unmodified molybdenum (110), ordered monolayer of the phosphonic acid C12H11O3P (R-PO(OH)2 → RPO3H* + ½ H2, R = biphenyl-4-yl), 4.77 molecules per nm², 2 per cell
functional: optB88-vdW on rev-vdW-DF2 geometries
remark: this kind of calculation missed its lab check; such changes were mostly too negative; noisy by about 0.05 eV
change in work function on coating: -2.36 eV